compound; symmetry; case; experimental value; method; remark; result
tetragonal P1 S1 U1; P4/nmm; (100) surface plane, film 11.1 angstroms in thickness; -; LDA+SOC; doubtful; E_vac − E_F 4.01 eV
trigonal Ga1 H1 Si1 Sr1; P3m1; (11-20) surface plane, film 4.2 angstroms in thickness; -; r2SCAN; -; valence band maximum below the vacuum level 3.91 eV
orthorhombic Bi1 Sc5 Te4; Immm; (010) surface plane, film 8.8 angstroms in thickness; -; r2SCAN; -; mean density of states in a window of roughly ±0.2 eV centred on E_F 0.622 states/eV per atom
orthorhombic C4 Hf1 Nb1 Ta2; Pmm2; Zr_Ta (site 2 of 2), 1 out of 8; -; PBEsol; -; mean density of states in a window of roughly ±0.4 eV centred on E_F 0.308 states/eV per atom
tetragonal Br1 Cl3 Cs2 Sn1; I4mm; (100) surface plane, film 5.5 angstroms in thickness; -; PBEsol; -; valence band maximum below the vacuum level 4.84 eV
tetragonal silver gallium sulfide; -; Lu_Ag, 1 out of 10; undoped AgGaS2 (I-42d): band gap = 2.73 eV; HSE06; -; calculated largest eigenvalue gap in the neighborhood of the Fermi level 1.993 eV
Sb2STe2; P2/m; -; -; PET-OMAD-S+D3(BJ) (machine-learned potential); -; formation enthalpy -0.17 eV/atom
monoclinic ordered Sc2Al0.5In0.5Se; P2/m; -; -; OFR2; doubtful: it includes the strain energy of another functional's geometry; ΔH_mix relative to Sc2InSe (R-3m) and Sc2AlSe (R-3m) 6.831 meV atom⁻¹
Mg3MnO4; I4/mmm; (100) surface, 8.5 Å film; -; BEEF-vdW; not the ground state; valence band maximum below the vacuum level 2.63 eV
tetragonal Al2 Mg1 Zn2; I4/mmm; (100) surface plane, film 5.8 angstroms in thickness; -; LDA; -; E_vac − E_F 4.14 eV
trigonal C1 Ga1 Hf1 Ti1; P-3m1; B_C (next to 6 Ti), 1 out of 8; -; r2SCAN; -; energy of substitution 1.30 eV
triclinic F6 Ga1 Pd1; P-1; (010) surface plane, film 11.2 angstroms in thickness; -; PBEsol; -; calculated E_g 0.00 eV
Ti2NbCu12; I4/m; -; -; r2SCAN; -; volume 12.5 Å³/atom
monoclinic Ga1 I4 Y1; C2/m; two-dimensional crystal, 2-layer stack; -; r2SCAN+rVV10; -; cleaving energy 0.18 J m-2
orthorhombic Ir1 Mo1 Ru1 W1; Pmmm; neutral Ru_Mo, 32-atom host supercell, chemical potentials taken from the elemental phases; -; r2SCAN; -; energy of formation 0.01 eV
monoclinic Cl4 Li1 Tl1; C2/m; -; -; HSE06+D3(BJ); -; "calculated largest eigenvalue gap in the neighborhood of the Fermi level 3.253 eV; calculated highest occupied to lowest unoccupied eigenvalue gap 3.253 eV"
monoclinic ordered In0.4Al0.6P0.8Sb0.2; Cm; (010) surface plane, film 8.2 angstroms in thickness; -; HSE06; -; surface formation energy 0.71 J m-2
BaPtAs2O8; C2/m; neutral O vacancy (site 2 of 3), 36-atom cell, from the pure elements; -; r2SCAN+D3(BJ); -; energy of formation 2.18 eV
monoclinic ordered Sc0.625Ga0.375N; P2/m; In_Ga (site 2 of 2), 1 out of 6; -; GW (G0W0@r2SCAN); -; "calculated largest eigenvalue gap in the neighborhood of the Fermi level 2.271 eV; calculated highest occupied to lowest unoccupied eigenvalue gap 2.271 eV"
LaIrRhSb2; P4/nmm; (100) surface, 6.8 Å film; -; r2SCAN; -; "mean NN distance 2.690 angstrom; separation of the film's two opposite outermost atomic planes 5.063 angstrom; minimum interatomic distance 2.502 angstrom"
W2Ru5Ir; I4/mmm; neutral Ru vacancy (next to 8 Ru and 4 W), 32-atom cell; -; r2SCAN; -; mean density of states in a window of roughly ±0.4 eV centred on E_F 0.781 states/eV per atom
rhombohedral In2 S1 Sc2; R-3m; neutral O_i, supercell size: 35 atoms; -; HSE06; -; mean density of states in a window of roughly ±0.4 eV centred on E_F 0.436 states/eV per atom
monoclinic Ag2 Al1; C2/m; -; -; HSE06; -; calculated E_g 0.00 eV
tetragonal Br5 In1 K4; I4/m; (001) surface plane, film 9.8 angstroms in thickness; -; MS-B86bl; -; calculated min. direct gap 3.469 eV
3C-aluminum nitride; -; Na_Al, 1 out of 27; -; PET-OMat-S (machine-learned potential); -; energy of substitution 6.79 eV
monoclinic Cd3 S1 Se2; Cc; -; -; BLYP; doubtful: it includes the strain energy of another functional's geometry; formation enthalpy -0.70 eV/atom
Ce2Si7; Cmmm; Ga substituting for Si (4-fold site), 1 in 28; -; HSE06; -; mean density of states in a window of roughly ±0.4 eV centred on E_F 0.553 states/eV per atom
tetragonal Ag3 Cu1; P4/nmm; (100) surface plane, film 5.7 angstroms in thickness; -; HSE06; doubtful: it includes the strain energy of another functional's geometry; surface formation energy 0.96 J m-2
ScCoC2; -; (100) film, about 12 Å thick, with Ir for the outermost Co; -; HSE06; -; mean density of states in a window of roughly ±0.2 eV centred on E_F 0.183 states/eV per atom
trigonal Al3 Au1 Pt2 Zr3; P31m; Ni_Pt, 1 out of 6; -; HISS; -; mean density of states in a window of roughly ±0.4 eV centred on E_F 0.366 states/eV per atom
tetragonal Ca1 Co2 Sb2; I4/mmm; -; -; PBEsol; -; "mean density of states in a window of roughly ±0.2 eV centred on E_F 0.583 states/eV per atom; spin polarisation in the vicinity of the Fermi level 11.39 %; largest on-site spin moment 0.674 μB"
tetragonal Au1 Pt5; P4/mmm; -; -; r2SCAN; -; mean density of states in a window of roughly ±0.4 eV centred on E_F 1.283 states/eV per atom